Simulation summary

Task: estimate the HSE06 on r2SCAN geometries result for a Zn atom (bonded to 4 O; 2.49 Å from the defect) at interstitial H (charge +1; as a hydroxyl; nearest metals Ga at 2.5 Å, Zn at 2.5 Å, Ga at 2.7 Å, Ga at 3.4 Å and In at 3.4 Å) in amorphous InGaZnO4 quenched at 270 K/ps (remark: such values missed their lab check; a learned potential made the glass).
Answer: C_Q(⁶⁷Zn) -21.9 MHz